First-principles data

optB88-vdW run on RbTlHgS2 (space group P2/c) finished: hole mass (harmonic mean over directions) = 0.881 m_e